compound; symmetry; system; method; remark; result
a-InGaZnO (In:Ga:Zn = 3:1:1); -; In atom (bonded to 5 O at 2.02 to 2.30 Å), defect-free, melt-quenched sample 3; r²SCAN; "such values missed their lab check, which had only other elements; a learned potential made the glass; the sign means little, as η is near 1"; "¹¹⁵In quadrupolar coupling constant C_Q -348 MHz; ηQ 0.97"
bare Mo(110) versus AlN(0001), with NH2 on three in four of the top Al atoms and NH3 on the rest; -; "initial uptake of MoO2Cl2 after the inhibitor aniline (100 Pa; a full layer wherever it stays), precursor supplied at 10 Pa"; transition-state theory on optB88-vdW//r²SCAN+rVV10 (no better than guessing on published processes); "r2SCAN+rVV10 missed its lab check on sticking probabilities; first steps on ideal surfaces, not a film's selectivity; the limits are for a further step that takes 1 s or no time; this approach missed its lab check on selectivity; uptake on AlN is rough; uptake on Mo(110) may be too high"; "lower limit of log10 of the uptake-rate ratio Mo(110)/AlN at 250 °C -7.6; lower limit of log10 of the uptake-rate ratio Mo(110)/AlN at 400 °C -5.8; lower limit of log10 of the uptake-rate ratio Mo(110)/AlN at 550 °C -4.6; upper limit of log10 of the uptake rate on Mo(110) over that on AlN at 250 °C 4.8; upper limit of log10 of the uptake rate on Mo(110) over that on AlN at 400 °C 3.9; upper limit of log10 of the uptake rate on Mo(110) over that on AlN at 550 °C 3.4"
a-InGaZnO4 obtained at a quenching rate of 270 K ps⁻¹; -; Ga atom (bonded to 4 O at 1.81 to 1.94 Å), defect-free, melt-quenched sample 3; r²SCAN with semicore states; "such values missed their lab check; a learned potential made the glass"; quadrupole interaction constant C_Q of the ⁷¹Ga nucleus 24.4 MHz
alpha-quartz SiO2; P3221; vacancy of O next to interstitial H, charge 0, spin 1/2, about C1 symmetry, nucleus: O with 2 Si at 1.61 to 1.62 Å, 3.36 Å from the atom with the most spin; r²SCAN on HSE06 geometries; "this charge is never the stable one; in a test radical the isotropic part was over 25% off the all-electron value"; "¹⁷O isotropic hyperfine coupling constant -13.7 MHz; oxygen-17 anisotropic hyperfine constant b, defined by A∥ = a + 2b -2.22 MHz"
[1-10] Σ3 asymmetric tilt GB of face-centered cubic Al, boundary plane (11 11 -7)/(-1 -1 17); -; -; r²SCAN + Landauer transport; "this method missed its lab check; may include another fault beside the boundary; a lower structure may exist"; "RA 0.238 fΩ m²; mean probability of electron backscattering into the (11 11 -7) grain for incidence from that grain 23.3 %; mean probability of electron backscattering into the (-1 -1 17) grain for incidence from that grain 27.4 %; areal Landauer conductance 1.064 ×10¹⁵ S/m²"
amorphous InGaZnO4 capped with amorphous SiO2; -; "O atom (bonded to 1 Si at 1.67 Å, 1 Ga at 1.87 Å and 1 In at 2.45 Å; at the interface) in a stack"; HSE; one small model of the interface; ground-state intrinsic atomic orbital (IAO) charge on the oxygen atom -0.88 e
gaseous MoCl4; -; -; ωB97M(2)//PBE0-D3(BJ); -; energy of the broken-symmetry singlet relative to the triplet 31.2 kJ/mol
adlayer of CoCp on Al/Co-terminated CoAl(110); -; lateral cell area: 1.6 nm²; rev-vdW-DF2; "not checked against measurements; the program warned about an electronic state"; "E_form per adsorbate (mean, 1.3 nm⁻², reference states Co(s), CH4(g), H2(g)) 4.89 eV; E_form per adsorbate (mean, 1.9 nm⁻², reference states Co(s), CH4(g), H2(g)) 4.92 eV; E_form per adsorbate (mean, 3.8 nm⁻², reference states Co(s), CH4(g), H2(g)) 5.33 eV; E_form per adsorbate (mean, 4.4 nm⁻², reference states Co(s), CH4(g), H2(g)) 5.59 eV"
fragmentation of surface-bound Mo(NH3)F5 into surface-bound MoF5 and NH3 on the (001) face of beta-Mo2N terminated by molybdenum and nitrogen; -; -; harmonic transition-state theory on optB88-vdW//rev-vdW-DF2; "the same calculation in rev-vdW-DF2 missed its lab check on barriers; the program warned about an electronic state; a lower minimum than the products' lies just after the saddle"; log10 of the reverse reaction rate per site in s⁻¹ at unit coverages and 300 °C -1.1
an O vacancy holding one H in amorphous Ga2O3; -; charge +1, with H bonded to Ga at 1.65 Å, Ga at 1.93 Å, and 2.42 Å from the nearest O; r²SCAN; "a learned potential made the glass; this method's wavenumbers just missed their lab check"; "highest harmonic wavenumber of H 1597 cm-1; Bader atomic charge of H -0.46 e"
AlMe2Cl adsorbed on Si(100)-(2×1), with one NH2 and one H on each dimer, and every NH2 on the same side of the row; -; coverage 0.85 per nm², intact; r²SCAN+rVV10; -; "surface preparation energy (distortion to the adsorption geometry) 0.28 eV; E(adsorbate in adsorbed geometry) − E(relaxed free adsorbate) 0.39 eV; interaction term of the adsorption energy, with adsorbate and surface in their deformed geometries -2.29 eV; dispersion component of the adsorption energy from the nonlocal correlation functional -0.29 eV"
amorphous HfO2 with 6.7 OH per nm²; -; reaction Ru(PhEt)(Et-chd) → Ru(PhEt)* + Et-chd (Ru(PhEt)(Et-chd) = (1-ethyl-1,4-cyclohexadiene)(ethylbenzene)ruthenium), 1.19 nm² cell, gas at 10 Pa; transition-state theory on rev-vdW-DF2//r²SCAN+rVV10; "this method missed its lab check on sticking probabilities; a higher saddle may lie on the way; a lower path may exist; a structure isn't fully relaxed; crowded by its periodic images; one patch of a glass that a learned potential made; the saddle may be that of another motion; with estimated vibrations"; log10 of the forward rate constant from the adsorbed state (s⁻¹) at 250 °C -13.7
V_O near the a-Al2O3/a-InGaZn4O7 interface; -; 6.7 Å into the amorphous InGaZn4O7 from interface 2, total charge 0, reaction: the O vacancy + H2 → 2 H on its cations; HISS; "one path at one site in one model; the products have a lower arrangement; not checked against measurements"; formation energy of the final state from the neutral site and gas-phase H2 0.42 eV
a-InGaZnO (In:Ga:Zn = 5:1:3); -; "O atom (bonded to 3 In and 1 Zn; 2.77 Å from the defect) at an O vacancy holding one H (charge +1; as H on metal; the missing O was bonded to 3 In and 1 Zn; nearest metals In at 2.0 Å, In at 2.2 Å, Zn at 2.2 Å, In at 2.7 Å and In at 3.5 Å)"; HSE06 on r²SCAN geometries; "such values missed their lab check; a learned potential made the glass"; C_Q (e²qQ/h) of ¹⁷O -3.01 MHz
bare C54-TiSi2(001); -; "reaction MoCl5 → MoCl4* + Cl* at a full inhibitor layer of acetic acid (bound by AcOH → C2H3O2* + H*; 3.2 per nm²), less one molecule per cell,, 1.57 nm² cell, gas at 10 Pa"; transition-state theory on rev-vdW-DF2//r²SCAN+rVV10; "not checked against measurements; the slab has a lower form; with estimated vibrations"; "log10 of the net rate per site in s⁻¹ at 250 °C, ignoring competing reactions 4.1; log10 of the net rate per site in s⁻¹ at 400 °C, ignoring competing reactions 4.1; log10 of the net rate per site in s⁻¹ at 550 °C, ignoring competing reactions 4.0"
amorphous In-Ga-Zn oxide (In:Ga:Zn = 2:1:3); -; "O atom (neighbours Ga at 1.90 Å (which has 4 O), Zn at 2.00 Å (4 O), Zn at 2.10 Å (4 O), In at 2.20 Å (3 O); 3.19 Å from the defect) at an O vacancy (charge +1; the missing O was bonded to 2 In and 2 Zn; nearest metals In at 1.9 Å, Zn at 2.1 Å, In at 2.4 Å, Zn at 2.5 Å and Zn at 3.5 Å)"; HSE06 on r²SCAN geometries; "not checked against measurements; a learned potential made the glass; this form is never the stable one in HSE06"; "¹⁷O isotropic hyperfine coupling constant -46.0 MHz; smallest-magnitude principal value of the ¹⁷O hyperfine tensor -35.9 MHz; principal ¹⁷O HFCC (middle in magnitude) -36.1 MHz; ¹⁷O hyperfine coupling Azz (largest-magnitude principal value) -66.0 MHz"